DFT results

trigonal PbTiMoO6 [P312, no. 149] by DFT (r2SCAN) → ΔH_f -2.35 eV atom⁻¹
tetragonal Mg9S8F2 [P-4m2, no. 115] by DFT-PBE → computed direct band gap 2.98 eV